Mg2Ni2Ga3 [C2/m], on the lattice of Mg2Ir2Ga3; r²SCAN; ⟨d$_{NN}$⟩ 2.536 Å; average distance from the Ni site to its 10 nearest neighbors 2.677 Å